Calculated properties

[PET-OMat-S (machine-learned potential)] GaP [I-4m2], Al_Ga center, doped at 1 in 16, biaxially strained by +2.4% in the (001) plane: substitution energy = -0.4 eV
[DFT-r2SCAN] Cd4Se3Te [P4/mmm], Sb_Te center, 1/4 substitution (remark: doubtful): substitution energy = 1.3 eV
[DFT-PBE] Mg2HfSiAs4 [I-4], In_Si center, 1/4 substitution (remark: doubtful: it includes the strain energy of another functional's geometry): substitution energy = 0.7 eV
[MACE-MPA-0 (machine-learned potential)] GeBi2Sb2Te7 [P3m1], Cl_Te center (site 2 of 7), 1/21 substitution (remark: doubtful: it includes the strain energy of another functional's geometry): substitution energy = -0.7 eV
[DFT-r2SCAN] NbW2MoS8 [Pmm2], Br substituting for S (next to 2 Mo and 1 W), 1 in 32 (remark: doubtful: it includes the strain energy of another functional's geometry): substitution energy = 0.8 eV
[optB88-vdW] Hf2S2SeTe [P3m1], Lu_Hf center (6-fold site), 1/8 substitution (remark: doubtful: it includes the strain energy of another functional's geometry): substitution energy = -0.3 eV
[DFT (LDA)] Y3InN4 [R-3m], Cd_Y center (site 1 of 2), 1/12 substitution (remark: doubtful: it includes the strain energy of another functional's geometry): substitution energy = 5.7 eV
[DFT (LDA)] VMo3Te8 [Pm], Br_Te center (site 4 of 8), 1/16 substitution (remark: doubtful: it includes the strain energy of another functional's geometry): substitution energy = -0.7 eV
[PBEsol+D3(BJ)] wurtzite ZnS, As_S center, 1/18 substitution (remark: doubtful: it includes the strain energy of another functional's geometry): substitution energy = 3.0 eV
[MACE-MPA-0 (machine-learned potential)] chalcopyrite CdSiAs2, In_Cd center, 1/8 substitution: substitution energy = 0.1 eV
[PET-OMat-S (machine-learned potential)] α-cristobalite SiO2 [P4_12_12], Sb_Si center, 1/8 substitution: substitution energy = 6.0 eV
[DFT-PBEsol] Cs6OCl4 [R-3c], S substituting for Cl (8-fold site), 1 in 16: substitution energy = 2.8 eV
[PET-OMat-S (machine-learned potential)] Mg2ZnO3 [P-3m1], Cu_Zn center, 1/4 substitution: substitution energy = 2.2 eV
[DFT-PBE] W3MoN4 [P-6m2], O_N center (next to 6 W), 1/12 substitution: substitution energy = -0.3 eV
[r2SCAN+rVV10] HfSn2S5Se [P3m1], Sb_Se center, 1/4 substitution (remark: doubtful: it includes the strain energy of another functional's geometry): substitution energy = 1.9 eV
[SevenNet-0 (machine-learned potential)] CuSn3O4 [P4mm], Ag substituting for Sn (site 3 of 3), 1 in 12 (remark: doubtful: it includes the strain energy of another functional's geometry): substitution energy = 2.3 eV
[DFT-PBEsol] BiSbS3, Sn substituting for Bi in a sheet, 1 in 4: substitution energy = 0.2 eV
[rev-vdW-DF2] GeSb2Te4 [R3m], Bi_Sb center (site 2 of 2), 1/8 substitution: substitution energy = -0.2 eV
[DFT-PBE] TaWMo3P5 [P3m1], As_P center (site 4 of 5), 1/20 substitution (remark: doubtful: it includes the strain energy of another functional's geometry): substitution energy = 1.0 eV
[DFT-PBEsol] Cu2In2S3Se [C2], Cl_S center (site 1 of 2), 1/12 substitution: substitution energy = 0.8 eV
[PET-MAD-S 1.6 (machine-learned potential)] LaB6 [Pm-3m], Zr_La center, 1/8 substitution: substitution energy = 3.1 eV
[rev-vdW-DF2] NbW3S2Se6 [P3m1], Te_Se center (site 1 of 6), 1/18 substitution: substitution energy = 0.8 eV
[DFT (LDA)] CuAu-I ordered InGaAs2, Si_As center, 1/16 substitution (remark: doubtful): substitution energy = 1.3 eV
[DFT-PBEsol] Sn2Se3S, Al_Sn center (next to 6 Se) in a sheet, 1/12 substitution (remark: doubtful: it includes the strain energy of another functional's geometry): substitution energy = -0.4 eV